Computed values

At the HSE06 level, PdAg2Cu3Sn6 in P3m1 (+2% uniaxial strain along [0001]) shows a D(E) averaged from about 0.4 eV below to about 0.4 eV above EF of 0.303 states/eV per atom. At the r2SCAN level, Cu₃AsSe₄ in Amm2, orthorhombic shows a D(E) averaged from about 0.4 eV below to about 0.4 eV above EF of 0.536 states/eV per atom and an energy relative to the I4̄2m ordering of 58.25 meV/atom. At the r2SCAN+SOC level, Ni₄PdCoPt₂Si₄ in Fmm2, orthorhombic shows a D(E) averaged from about 0.4 eV below to about 0.4 eV above EF of 0.383 states/eV per atom. At the PBEsol+D3(BJ) level, AlTeS in P21/c (remark: doubtful) shows a D(E) averaged from about 0.4 eV below to about 0.4 eV above EF of 0.191 states/eV per atom. At the TPSS level, TaHf₃SiGe in C2, monoclinic shows a D(E) averaged from about 0.4 eV below to about 0.4 eV above EF of 0.411 states/eV per atom. At the PBEsol level, Ga₁₂V in Im3̄, cubic shows a D(E) averaged from about 0.4 eV below to about 0.4 eV above EF of 0.468 states/eV per atom, a spin polarization near the Fermi level of -4.43 % and a largest single-site spin moment (m_max) of 0.452 μ_B. At the LDA+SOC level, Al₉NiRu₂Ta₄ in P4mm, tetragonal shows a D(E) averaged from about 0.4 eV below to about 0.4 eV above EF of 0.679 states/eV per atom. According to PBEsol, Al₇Cu₂Pt₅ in Cmmm, orthorhombic (-2.4% (001) biaxial strain, out-of-plane dimension fixed) has a D(E) averaged from about 0.4 eV below to about 0.4 eV above EF of 0.231 states/eV per atom and an average of the two in-plane principal stresses (tension taken as positive) of -10.68 GPa. At the SG4 level, Ca3Ni8In in R3m (at 20 GPa) shows a D(E) averaged from about 0.4 eV below to about 0.4 eV above EF of 0.715 states/eV per atom. At the vdW-DF2 level, Ni3PO7 in R3m (remark: not the ground state; doubtful) shows a D(E) averaged from about 0.4 eV below to about 0.4 eV above EF of 0.627 states/eV per atom. According to N12, Mg5Ir6Al in Immm has a D(E) averaged from about 0.4 eV below to about 0.4 eV above EF of 0.712 states/eV per atom. At the HSE06 level, SnY₄PTe₂ in P2/m, monoclinic (ordered, space group P2/m, 46% unlike pairs) shows a D(E) averaged from about 0.4 eV below to about 0.4 eV above EF of 0.266 states/eV per atom. According to SG4, AlAu₃Pd₃Ni in C2, monoclinic (remark: doubtful) has a D(E) averaged from about 0.4 eV below to about 0.4 eV above EF of 0.560 states/eV per atom. At the N12 level, RuBiO3 in Pm-3m (on the lattice of CrBiO3) shows a D(E) averaged from about 0.4 eV below to about 0.4 eV above EF of 0.755 states/eV per atom. At the N12 level, InSb in Pmna, orthorhombic shows a D(E) averaged from about 0.4 eV below to about 0.4 eV above EF of 0.501 states/eV per atom. According to HSE06, Sn₃Pd₈ in C2/m, monoclinic (under uniaxial strain of +4.5% in the [100] direction, other dimensions fixed) (remark: doubtful: the average over energy may be far from the value at the Fermi level itself, and can even change the other way) has a D(E) averaged from about 0.4 eV below to about 0.4 eV above EF of 0.318 states/eV per atom. At the optB88-vdW level, ZrPt2Ge3 in I4/mmm shows a D(E) averaged from about 0.4 eV below to about 0.4 eV above EF of 0.391 states/eV per atom. At the vdW-DF level, Cr₄SbP₇ in P1, triclinic (at p = 20 GPa) shows a D(E) averaged from about 0.4 eV below to about 0.4 eV above EF of 0.355 states/eV per atom. According to PBEsol, Ni₂Co₂PdSi₁₀ in R3m, rhombohedral (at p = 3 GPa) has a D(E) averaged from about 0.4 eV below to about 0.4 eV above EF of 0.226 states/eV per atom. According to PBEsol, CrPd4Au3 in I4/mmm (no spin) has a D(E) averaged from about 0.4 eV below to about 0.4 eV above EF of 1.166 states/eV per atom and a total energy with respect to the ferromagnetically initialized calculation of 834.0 meV per Cr atom. According to rev-vdW-DF2, Ag₃Pd₃CaSr₂Ba₃ in C2, monoclinic ((100) in-plane biaxial strain of +1%) has a D(E) averaged from about 0.4 eV below to about 0.4 eV above EF of 0.509 states/eV per atom. According to r2SCAN, Ga₂In₅As₂Sb₅ in R3m, rhombohedral (at p = 3 GPa) has a D(E) averaged from about 0.4 eV below to about 0.4 eV above EF of 0.043 states/eV per atom. At the LDA level, NbSi₇C₈ in P3m1, trigonal shows a D(E) averaged from about 0.4 eV below to about 0.4 eV above EF of 0.130 states/eV per atom. According to PBEsol, InAlGa₂Mn₂ in Pmm2, orthorhombic (ordered, space group Pmm2, 0% unlike pairs) has a D(E) averaged from about 0.4 eV below to about 0.4 eV above EF of 0.579 states/eV per atom, a spin polarization near the Fermi level of -5.51 %, a largest single-site spin moment (m_max) of 1.606 μ_B and an energy relative to the Amm2 ordering of -5.048 meV/atom.